{"compound": "MoSi3C4", "space_group": "P3m1, no. 156", "method": "LDA", "energy of formation [eV/atom]": 0.0}
{"compound": "SnCuMg", "space_group": "F-43m, no. 216", "method": "PET-OMAD-S (machine-learned potential)", "energy of formation [eV/atom]": -0.2}
{"compound": "TiGeSi", "space_group": "Fdd2, no. 43", "method": "PET-OMat-S (machine-learned potential)", "energy of formation [eV/atom]": -0.5}
{"compound": "Mo3Ta", "space_group": "Cmmm, no. 65", "method": "PBE", "energy of formation [eV/atom]": -0.1}
{"compound": "B1 tantalum carbide", "method": "LDA", "remark": "doubtful: it includes the strain energy of another functional's geometry", "energy of formation [eV/atom]": -0.7, "lab value": "formation enthalpy = -143.6 kJ/mol, or -0.7442 eV/atom (298 K)"}
{"compound": "Ru4TiSc3", "space_group": "Im-3m, no. 229", "method": "PBEsol", "energy of formation [eV/atom]": -0.5}
{"compound": "Sc2BAlN4", "space_group": "R3m", "method": "PW91", "remark": "doubtful: it includes the strain energy of another functional's geometry", "energy of formation [eV/atom]": -1.1}
{"compound": "Al2WTi", "space_group": "P4/mmm, no. 123", "method": "PBE", "energy of formation [eV/atom]": -0.1}
{"compound": "ordered RuGe0.5Si0.5", "space_group": "P4/mmm, no. 123", "method": "PET-OMat-S (machine-learned potential)", "energy of formation [eV/atom]": -0.4}
{"compound": "CaZn5", "space_group": "P6/mmm", "method": "PBEsol", "energy of formation [eV/atom]": -0.2, "lab value": "formation enthalpy = -138.1 kJ/mol, or -0.2386 eV/atom (ξ)"}
{"compound": "AlB2N2P", "space_group": "P3m1, no. 156", "method": "PBEsol", "energy of formation [eV/atom]": -0.7}
{"compound": "rock-salt cadmium sulfide", "space_group": "Fm-3m, no. 225", "method": "PET-OMAD-S (machine-learned potential)", "energy of formation [eV/atom]": -0.5, "lab value": "CdS (P63mc): formation enthalpy = -144 kJ/mol (298 K)"}
{"compound": "TaWGe2Si2", "space_group": "P4/mmm, no. 123", "method": "PBEsol", "energy of formation [eV/atom]": -0.3}
{"compound": "ordered Sc0.5Al0.5N", "space_group": "P3m1, no. 156", "method": "r2SCAN", "energy of formation [eV/atom]": -1.7}
{"compound": "NaNGeO", "space_group": "R3m, no. 160", "method": "MACE-MPA-0 (machine-learned potential)", "energy of formation [eV/atom]": -0.3}
{"compound": "RhNiAl2", "space_group": "P4/mmm", "method": "PBEsol", "energy of formation [eV/atom]": -0.9}